Computed values

crystal  space group  system  method  surface energy per unit area [J m⁻²]
TaSn$_{2}$Pb$_{4}$SbO$_{13}$  C2  (110)-oriented surface  r2SCAN meta-GGA  1.12
TaHfAs$_{2}$  P-6m2  (20-21)-oriented surface  r2SCAN+rVV10  1.63
Mo$_{2}$Nb$_{2}$Ti$_{3}$Hf  R3m  (11-20)-oriented surface  r2SCAN meta-GGA  2.17
Li$_{2}$Si$_{2}$O$_{5}$  Imm2  (010)-oriented surface  r2SCAN meta-GGA  0.57